First-principles data

compound; symmetry; case; theory; remark; EA [eV]
OsLa6I10; No. 2; (010)-oriented surface, terminated by I over I and LaI, from the bulk band edges; r²SCAN+rVV10; -; 3.8
tetragonal AuCsI3 perovskite; -; (112)-oriented surface, terminated by I over I and Cs2Au2I2, from the bulk band edges; HSE06; -; 5.4
GaAg2BS4; No. 82; (110)-oriented surface, terminated by S over AgB, from the bulk band edges; r2SCAN; -; 3.9
CoP2O6; No. 15; (001)-oriented surface, terminated by 2 O over O and P, from the bulk band edges; HSE06; -; 4.5
Zr3N4; Pnma; (001) surface, ending in N over N, Zr and Zr, from the bulk band edges; HSE06; -; 4.0
VS3; No. 11; (001)-oriented surface, terminated by 2 S over V, from the bulk band edges; r²SCAN+rVV10; -; 4.7
Pr2O2Se; No. 164; (01-11)-oriented surface, terminated by O over Pr, from the bulk band edges; r2SCAN; 4f levels left out; 2.5
BaC2; No. 15; (31-1)-oriented surface, terminated by BaC2 over BaC2, from the bulk band edges; r2SCAN; -; 2.3
MoAlCa2O6; No. 14; (001)-oriented surface, terminated by half a plane of Ca2O2 over 2 O, from the bulk band edges; HSE06; -; 1.6
Ag2CuTaTe4; P-42m; (100) surface, ending in half a plane of Ag over 2 Te, from the bulk band edges; HSE06; -; 2.8
Bi2Te2O7; C2/m; (010) surface, ending in Bi over 2 O, from the bulk band edges; HSE06; -; 2.1
paraelectric Al2BaO4; -; (10-10)-oriented surface, terminated by Al2O over 2 O, from the bulk band edges; r2SCAN; -; 2.4